Calculated properties

formula & case & functional & remark & isotropic hyperfine interaction with the ²⁹Si nucleus [MHz] & axial component b of the ²⁹Si hyperfine tensor (A∥ = a + 2b) [MHz] \\
\hline
silicon & Au–Te defect pair ($\mathrm{Au_{Si}}$–$\mathrm{Te_{Si}}$), charge +1, spin 1, about C3v symmetry, nucleus: Si with 4 Si at 2.34 to 2.36 Å, 5.79 Å from the atom with the most spin, mean of 3 alike & r2SCAN on HSE06 geometries & the ground state is unsure; the isotropic part lacks core polarization & -6.85 & -1.55 \\
β-silicon nitride & Mg–Si defect pair ($\mathrm{Mg_{Si}}$–$\mathrm{Si_{N}}$), charge 0, spin 1/2, on the N site with 3 Si at a mean 1.73 Å, about Cs symmetry, nucleus: Si with 3 N at 1.75 to 1.76 Å, with the most spin & HSE06 & the isotropic part lacks core polarization & -635 & -33.7 \\